First-principles data

Compound & System & Theory & Remark & log10 θ_mol,eq (fractional, non-reactive) at 250 °C \\
\hline
amorphous SiO2 with 4.1 OH per nm² & HfCl4 adsorbed on a full inhibitor layer of (tert-butyl)(dimethylamino)dimethylsilane (bound by SiMe2(tBu)(NMe2) + H* → SiC6H15* + C2H7N; 2.1 per nm²), less one molecule per cell,, 1.45 nm² cell, gas at 10 Pa & transition-state theory on HSE06-D3(BJ)//r²SCAN+rVV10 & not checked against measurements; one patch of a glass that a learned potential made; the slab has a lower form; with estimated vibrations & -1.9 \\